Simulation summary

compound  symmetry  theory  result
C2H2O4  P21/c  r²SCAN+rVV10  mean electron effective mass 3.10 m_e
As2 Mn3 O2 Sr2  I4/mmm  r2SCAN  bulk modulus 70 GPa
BiMo2F11  Ibam  r²SCAN+U  hole mass (along b) 3.8 m_e; hole mass (along c) 7.2 m_e
Ra2AcRuO6  C2/m  HSE06  calculated band gap 2.5 eV
Ag1 Mg4 Pd3  R-3m  r2SCAN  resistivity times mean free path along worst axis 9.67 ×10⁻¹⁶ Ω m²
C1 Se3 Y4  Cmmm  r2SCAN  calculated band gap 0.0 eV
Sr2Ca6PtAg  Fm-3m  r2SCAN  absorption of a small sphere in water (400 to 700 nm) 58 μm²/μm³; absorption of a small sphere in water (700 to 1350 nm) 7.1 μm²/μm³
In2 La6 N1  Fm-3m  r2SCAN  volume 30 Å³/atom
Er1 H1 O12 P4  P2_1/c  r²SCAN shifted to the HSE06 gap  refractive index at 589 nm (along b) 1.58; refractive index at 589 nm (at 42° from a) 1.59; refractive index at 589 nm (at 31° from c) 1.60
Cl2 Cu3 O4 Ra2  I4/mmm  r2SCAN  site moments (O) 0.07 μB
P4 Pa3  I-43d  r2SCAN  reflectance (450 nm) 49 %; reflectance (550 nm) 52 %; reflectance (633 nm) 45 %; reflectance (650 nm) 44 %
Ba3Ir2Ga  P21/c  r2SCAN  states at Fermi level with spin-orbit coupling 0.51 per eV per atom